- Zn$_5$SeS$_4$ (space group No. 156): r²SCAN nearest neighbours (Zn–S) 2.33 Å, nearest neighbours (Zn–Se) 2.41 Å
- francium niobium vanadium oxide (FrNbV$_2$O$_8$) (space group No. 164): r2SCAN+U nearest neighbours (V–O) 1.61 Å, nearest neighbours (Nb–O) 1.97 Å, nearest neighbours (Fr–O) 3.36 Å
- copper tantalum niobium sulfide (Cu$_6$TaNbS$_8$) (space group No. 115): r²SCAN nearest neighbours (Nb–S) 2.31 Å, nearest neighbours (Ta–S) 2.31 Å, nearest neighbours (Cu–S) 2.35 Å
- Ge3AsP2 (space group C2/m): r2SCAN+rVV10 nearest neighbours (Ge–P) 2.34 Å, nearest neighbours (Ge–As) 2.44 Å
- cotunnite (PbCl$_2$) (space group No. 62): r2SCAN+rVV10 nearest neighbours (Pb–Cl) 2.86 Å
- Pb$_2$(SeO$_4$)F$_2$ (space group No. 15): r²SCAN nearest neighbours (Se–O) 1.64 Å, nearest neighbours (Pb–F) 2.43 Å
- β-BaZrF$_6$: r²SCAN nearest neighbours (Zr–F) 2.04 Å, nearest neighbours (Ba–F) 2.61 Å
- chromium bromide (CrBr$_3$) (space group No. 148): r2SCAN+U+rVV10 nearest neighbours (Cr–Br) 2.51 Å
- MgAl2S4 (space group R-3m): r2SCAN+rVV10 nearest neighbours (Al–S) 2.16 Å, nearest neighbours (Mg–S) 2.54 Å
- Bi2CoO3(SO4) (space group Pbcm): r2SCAN+U+rVV10 nearest neighbours (S–O) 1.48 Å, nearest neighbours (Co–O) 2.03 Å, nearest neighbours (Bi–O) 2.22 Å
- In$_4$Sb$_2$S$_9$ (space group No. 165): r²SCAN nearest neighbours (In–S) 2.58 Å, nearest neighbours (Sb–S) 2.69 Å
- NdAlO$_3$ perovskite (space group No. 167): r²SCAN nearest neighbours (Al–O) 1.90 Å, nearest neighbours (Nd–O) 2.41 Å
- Nd2O2(CN2) (space group P-3m1): r²SCAN nearest neighbours (C–N) 1.23 Å, nearest neighbours (Nd–O) 2.34 Å
- strontium chromium fluoride (SrCrF$_5$) (space group No. 15): r2SCAN+U nearest neighbours (Cr–F) 1.87 Å, nearest neighbours (Sr–F) 2.37 Å
- MnTi2S6 (space group P-3m1): r2SCAN+rVV10 nearest neighbours (Mn–S) 2.35 Å, nearest neighbours (Ti–S) 2.42 Å
- TaO(PO$_4$) (space group No. 62): r²SCAN nearest neighbours (P–O) 1.52 Å, nearest neighbours (Ta–O) 1.89 Å